Computed values

We ran r2SCAN+rVV10 on Lu2InBiO6 (R3) and found that its harmonic average of the effective mass of holes over crystal directions is 2.906 m_e.
We ran DD-RSH-CAM on RbCdYBr6 (P312) and found that its calculated energy gap is 6.5 eV.
When SnSiGe2 (P-4m2) is calculated with PET-OMAD-S (machine-learned potential), the G_Hill is 28.39 GPa, the Young's modulus (Voigt–Reuss–Hill average) is 73.53 GPa, the C11 is 103.9 GPa, the C12 is 30.36 GPa, the C13 is 45.93 GPa and the C33 is 85.96 GPa.
We ran HSE06 on VTa2NbC4 (P4/mmm) (on the lattice of TiTa2NbC4) and found that its electronic density of states near the Fermi level (within about 0.2 eV) is 0.348 states/eV per atom.
When MoW2B6 (R-3m) is calculated with PET-MAD-S 1.6 (machine-learned potential) (remark: doubtful: the cell and its end members may not have kept one structure), the formation energy referenced to the P6/mmm phases of MoB2 and WB2 is -0.212 meV/atom.
We ran HSE06 on wolframite-type gallium tantalate (+0.5% uniaxial strain along [100]) and found that its calculated smallest direct gap is 5.378 eV.
When RaTiO3 (Pm-3m) is calculated with PET-MAD-S 1.6 (machine-learned potential), the compression modulus is 150 GPa.
When Co2AlSi (Fm-3m) (+1.6% biaxial strain in the (110) plane) is calculated with vdW-DF2, the lowest q = 0 optical phonon frequency ν_opt (minus sign if imaginary) is 188.7 cm^-1.
When Ba3SnO (Pm-3m) (on the lattice of Sr3SnO) is calculated with LDA (remark: without LO-TO splitting), the maximum zone-center phonon frequency (no LO-TO splitting) is 266 cm^-1.
When KLiSe (P4/nmm) is calculated with PBEsol+D3(BJ), the calculated energy gap is 2.9 eV.
We ran WC on InBSb2 (P-4m2) (+1.6% uniaxial strain along [001], other dimensions held) and found that its electronic density of states near the Fermi level (within about 0.2 eV) is 0.155 states/eV per atom and its Fermi-surface average of vF is 4.584 10⁵ m/s.
When ScRuNiIn (F-43m) is calculated with GAM, the average volume per atom is 16 Å³/atom.
In the lab, CaTiO3 (Pnma) shows a band gap of 3.4 eV (n-type). When calcium titanate (CaTiO3) (R-3) is calculated with PBEsol, the calculated energy gap is 3.7 eV.
We ran r2SCAN+SOC on V2IrCu (P4/mmm) and found that its electronic density of states near the Fermi level (within about 0.2 eV) is 1.231 states/eV per atom and its Fermi-surface average of vF is 3.122 10⁵ m/s.
When MgPt2In (I4/mmm) (+1.5% biaxial strain in the (001) plane) is calculated with r2SCAN, the lowest q = 0 optical phonon frequency ν_opt (minus sign if imaginary) is 74.68 cm^-1.
When LaZrCo2Pb2 (P-3m1) is calculated with vdW-DF-cx, the calculated energy gap is 0.0 eV.